| crystal | space group | system | functional | third-order anharmonic force in classically sampled thermal configurations as a percent of the harmonic force | percent of heat-carrying phonon scattering due to four-phonon processes | percentage contribution of tunneling to thermal conductivity |
|---|---|---|---|---|---|---|
| rhombohedral ZnAlSbTe | R3m | T = 300 K | r²SCAN+rVV10 | 19 | 16 | 0.00 |
| triclinic CuAuF4 | P-1 | T = 300 K | r2SCAN meta-GGA | 23 | 17 | 20 |